Calculated properties

At the LDA level, a 4-layer GaSe stack in AbbA BccB CbbC AccA stacking order (stacking listed bottom to top, anions in uppercase) (remark: not checked against measurements) shows a site-averaged electrostatic potential difference φ_2 − φ_1 (layers indexed bottom to top) of -22.4 mV, a site-averaged electrostatic potential difference φ_3 − φ_2 (layers indexed bottom to top) of 0.0 mV and a site-averaged electrostatic potential difference φ_4 − φ_3 (layers indexed bottom to top) of 22.4 mV.